r²SCAN on r²SCAN+rVV10 geometries run on hydroxylated α-cristobalite SiO2(101) (single silanols, 4.9 OH/nm²), C atom (in a molecule with no bond to the surface; bonded to 2 C and S) of intact adsorbed PhSH, coverage 0.61 per nm² finished: ground-state QTAIM charge of C = -0.21 e, C Bader charge (core-hole state, incl. hole charge) = -1.26 e, core-hole-induced increase in the adsorbate's Bader electron count (overestimates CT) = 0.07
r²SCAN on r²SCAN+rVV10 geometries run on hydroxylated monoclinic HfO2(-111), with 2.3 terminal OH and 2.3 bridging OH per nm², C atom (in C8H21HfN2O; bonded to 3 H and C; one of 4 alike) of the adsorbed product of the step O-Hf(NEt2)3* + H2O → O-Hf(NEt2)2(OH)* + HNEt2 (earlier: Hf(NEt2)4 binds at O-H and loses NEt2 as HNEt2), coverage 0.76 per nm² (remark: the product may have lower forms) finished: ground-state QTAIM charge of C = 0.09 e, C Bader charge (core-hole state, incl. hole charge) = -1.08 e, core-hole-induced increase in the adsorbate's Bader electron count (overestimates CT) = 0.11, range of initial-state C 1s core-level shifts among like atoms (max − min) = 0.21 eV
r²SCAN on r²SCAN+rVV10 geometries run on 0.25 ML O(hcp)/Ru(0001)-(2×2), C atom (in C3H9Si; bonded to 3 H and Si; one of 3 alike) of the adsorbed product of the step SiMe3(NMe2) → SiMe3* + NMe2*, coverage 0.99 per nm² (remark: the product may have lower forms) finished: ground-state QTAIM charge of C = -0.78 e, range of initial-state C 1s core-level shifts among like atoms (max − min) = 0.16 eV
r²SCAN on r²SCAN+rVV10 geometries run on clean Cu(100), C atom (in C3H9Si; bonded to 3 H and Si; one of 3 alike) of the adsorbed product of the step SiMe3(NMe2) → SiMe3* + NMe2*, coverage 0.99 per nm² (remark: the product may have lower forms) finished: ground-state QTAIM charge of C = -0.76 e, C Bader charge (core-hole state, incl. hole charge) = -1.39 e, core-hole-induced increase in the adsorbate's Bader electron count (overestimates CT) = 0.55, range of initial-state C 1s core-level shifts among like atoms (max − min) = 0.12 eV
r2SCAN run on 4H-SiC [P6_3mc, #186], Ti substituting for Si, 4H polytype, charge 0, on the Si site with 4 C at 1.88 to 1.89 Å, atom: C with 4 Si at 1.90 to 1.91 Å, 3.1 Å from the defect finished: C Bader charge q (ground state) = -2.73 e, shift in the QTAIM atomic charge of C from its value in the defect-free crystal = 0.00 e
r²SCAN on r²SCAN+rVV10 geometries run on bare Mo(110), C atom (bonded to 3 H and Al, and to Mo of the surface) of intact adsorbed AlMe2(OiPr), coverage 0.89 per nm² (remark: at best metastable, as a reacted form is lower) finished: ground-state QTAIM charge of C = -0.73 e, C Bader charge (core-hole state, incl. hole charge) = -1.38 e, core-hole-induced increase in the adsorbate's Bader electron count (overestimates CT) = 0.62
r²SCAN on r²SCAN+rVV10 geometries run on Si(100)-(2×1) with the dangling bond of every dimer atom saturated by one Cl, C atom (in C4H8O; bonded to 2 H and 2 C; one of 2 alike) of reacted butanal (inserted into a surface Si-Si bond), coverage 0.85 per nm² (remark: other products may be lower) finished: ground-state QTAIM charge of C = 0.03 e, C Bader charge (core-hole state, incl. hole charge) = -1.09 e, core-hole-induced increase in the adsorbate's Bader electron count (overestimates CT) = 0.16, range of initial-state C 1s core-level shifts among like atoms (max − min) = 0.31 eV
r²SCAN on r²SCAN+rVV10 geometries run on clean Rh(111), C atom (bonded to H, C and S, and to Rh of the surface; one of 2 alike) of intact adsorbed thiophene, coverage 1.01 per nm² (remark: at best metastable, as a reacted form is lower) finished: ground-state QTAIM charge of C = -0.21 e, C Bader charge (core-hole state, incl. hole charge) = -1.14 e, core-hole-induced increase in the adsorbate's Bader electron count (overestimates CT) = 0.88
r²SCAN on r²SCAN+rVV10 geometries run on (111) face of TiN with NH filling all positions of the missing next nitrogen layer, C atom (in C6H18HfN3; bonded to 3 H and N; one of 6 alike) of the adsorbed product of the step N-H* + Hf(NMe2)4 → N-Hf(NMe2)3* + HNMe2, coverage 1.08 per nm² (remark: an idealized termination; the product may have lower forms; the hole is probably overscreened in this small cell) finished: C Bader charge (core-hole state, incl. hole charge) = -0.75 e, core-hole-induced increase in the adsorbate's Bader electron count (overestimates CT) = 0.37
r²SCAN on r²SCAN+rVV10 geometries run on bare α-Al2O3(0001), C atom (bonded to H, N and C; one of 2 alike) of intact adsorbed pyridine, coverage 0.73 per nm² (remark: less sure, as electrons probably drifted into a level that the hole pulls down) finished: C Bader charge (core-hole state, incl. hole charge) = -0.69 e, core-hole-induced increase in the adsorbate's Bader electron count (overestimates CT) = 0.22
r²SCAN on r²SCAN+rVV10 geometries run on clean NiAl(110) surface, C atom (bonded to 2 H and 2 C; one of 2 alike) of intact adsorbed BuSH, coverage 1.08 per nm² finished: ground-state QTAIM charge of C = 0.04 e, range of initial-state C 1s core-level shifts among like atoms (max − min) = 0.19 eV
r²SCAN on r²SCAN+rVV10 geometries run on InGaZnO4 (amorphous, bare surface), C atom (bonded to H, 2 C and Ru; one of 8 alike) of intact adsorbed Ru(EtCp)2, coverage 0.86 per nm² (remark: one small patch, and a learned potential made the glass; a bond of the surface opens) finished: ground-state QTAIM charge of C = -0.14 e, C Bader charge (core-hole state, incl. hole charge) = -1.23 e, core-hole-induced increase in the adsorbate's Bader electron count (overestimates CT) = 0.13, range of initial-state C 1s core-level shifts among like atoms (max − min) = 0.49 eV
r²SCAN on r²SCAN+rVV10 geometries run on Si0.5Ge0.5(100)-(2×1) slab whose dimer atoms each carry one H, C atom (in C4F6; bonded to 2 F and C, and to Ge of the surface) of reacted hexafluorobutadiene (inserted into a surface Ge-Si bond), coverage 0.82 per nm² (remark: one random arrangement of the alloy; other products may be lower) finished: ground-state QTAIM charge of C = 0.96 e, C Bader charge (core-hole state, incl. hole charge) = 0.20 e, core-hole-induced increase in the adsorbate's Bader electron count (overestimates CT) = 0.48
r²SCAN on r²SCAN+rVV10 geometries run on amorphous Si3N4 with 4.3 NH2 and 4.3 NH per nm², C atom (in C4F5; bonded to 2 C and F; C-C 1.33 to 1.43 Å, C-F 1.37 Å) of reacted hexafluorobutadiene (split into C4F5 (on N) and F (on Si)), coverage 0.86 per nm² (remark: one small patch, and a learned potential made the glass; the surface is metastable, as it has a lower form; other products may be lower) finished: ground-state QTAIM charge of C = 0.76 e
r²SCAN on r²SCAN+rVV10 geometries run on gaseous (1,5-cyclooctadiene)(ethylcyclopentadienyl)iridium (Ir(EtCp)(cod)), C atom (bonded to 2 H and 2 C; C-C 1.50 to 1.52 Å), isolated molecule finished: ground-state QTAIM charge of C = 0.04 e, C Bader charge (core-hole state, incl. hole charge) = -1.10 e